monoclinic HfO2 [P21/c], Ni on Hf's site, charge -2, 2 unpaired electrons by r2SCAN => minimum nickel–oxygen separation r_min 1.96 Å, spring constant for stretching between nickel and the closest oxygen atom 5.9 eV/Å², d(Ni–O) for the 2nd closest O atom 2.04 Å, Ni–O stretching force constant for the 2nd nearest O atom 3.5 eV/Å², 3rd shortest Ni–O interatomic distance 2.08 Å, Ni–O stretching force constant for the 3rd nearest O atom 1.4 eV/Å²